DFT results

At the Meep, on r²SCAN with the gap of HSE06 level, BYNO (Fm-3m, no. 225) (gap: HSE06, wavelength: 190, period: 100, width: 30, height: 150) shows a wire-grid polarizer extinction ratio at 190 nm of 45.5 dB and a wire grid polarizer transmission (190 nm) of 27 %.